Simulation summary

Q: What does LC-ωPBE-D3(BJ)/SMD//B3LYP-D4 give for the aqueous SiH2(OH)-SiH3 + H2O reaction assisted by H3PO4 (Si–Si cleavage in a cluster model of silicon) (explicit solvation by 3 further H2O, 1 mol dm⁻³ etchant, associative mechanism as an alternative to the lowest route found) (remark: this method missed its lab check)?
A: The overall free-energy barrier ΔG‡ (25 °C, largest climb from the reactants or any earlier minimum) is 136.2 kJ mol⁻¹.